Calculated properties

formula & system & theory & electron affinity χ [eV] \\
\hline
Bi2Sb2S3Te3 & sheet & optB86b-vdW & 5.09 \\